Within r²SCAN ΔSCF on r²SCAN+rVV10 geometries, a C atom (in a molecule with no bond to the surface; bonded to O and 2 C; one of 2 alike) of intact adsorbed 2,2,6,6-tetramethyl-3,5-heptanedione (enol) on α-cristobalite SiO2(101) with 4.9 single silanols per nm² (coverage 0.61 per nm²) (remark: not checked against measurements) is found to have a core-level C 1s binding-energy shift (relative to C bonded to O and 2 C in gaseous Hthd, 1.32, 1.37 and 1.51 Å from its heavy neighbours) of 0.50 eV, an initial-state part of the C 1s shift (relative to C bonded to O and 2 C in gaseous Hthd, 1.32, 1.37 and 1.51 Å from its heavy neighbours) of 1.11 eV and a final-state (screening) part of the C 1s shift (relative to C bonded to O and 2 C in gaseous Hthd, 1.32, 1.37 and 1.51 Å from its heavy neighbours) of -0.61 eV.
Within HSE06 ΔSCF on r²SCAN+rVV10 geometries, a C atom (in C2H5Zn; bonded to 2 H, C and Zn) of reacted ZnEt2 (split into C2H5Zn (on Ge) and C2H5 (on Ge)) on pristine p(2×2)-reconstructed Ge(100) with buckled dimers (surface concentration Γ = 0.78 nm⁻²) (remark: not checked against measurements; other products may be lower) is found to have a core-level C 1s binding-energy shift (relative to C bonded to 2 H, C and Zn in gaseous ZnEt2) of -1.19 eV.
A C atom (in C2H5; bonded to 3 H and C) of reacted GaEt3 (split into C4H10ClGa (with Cl from the slab, with no bond to the surface) and C2H5 (on Si)) on Si(100)-(2×1):Cl with Cl–Si–Si–Cl dimers (surface concentration Γ = 0.85 nm⁻²) was studied in HSE06 ΔSCF on r²SCAN+rVV10 geometries (remark: not checked against measurements; other products may be lower), where its shift in carbon 1s binding energy from that of carbon bonded to 3 H and one C in gaseous triethylgallium (TEG) equals -0.69 eV.
A C atom (bonded to 3 H and C; 2.4 Å above the adsorbate-free surface's top heavy atom) of intact adsorbed C2H6 on 0.25 ML O(fcc)/Ir(111)-(2×2) (surface concentration Γ = 0.98 nm⁻²) was studied in r²SCAN ΔSCF on r²SCAN+rVV10 geometries (remark: not checked against measurements), where its vacuum-referenced C 1s binding-energy shift (work function of the adsorbate-free surface added) vs. gas-phase C₂H₆ (C bonded to 3 H and C) equals -1.14 eV, its initial-state (IS) contribution to the C 1s core-electron binding energy (CEBE) shift from C coordinated by 3 H and one C in gaseous C₂H₆, corrected by adding the adsorbate-free substrate's work function equals 0.83 eV and its core-hole relaxation part of the work-function-corrected ΔE_B(C 1s) w.r.t. C attached to 3 H and C in gas-phase C₂H₆ (adsorbate-free surface's φ added) equals -1.97 eV.